Simulation summary

We ran r²SCAN on Ag substituting for Al at the Σ5 (310)[001] symmetric tilt grain boundary in CsCl-type RuAl (one solute atom per 0.84 nm²) (remark: not checked against measurements) and found that its segregation energy at the most stable site, relative to a substitutional site in bulk RuAl (negative = favorable segregation) is -1.67 eV.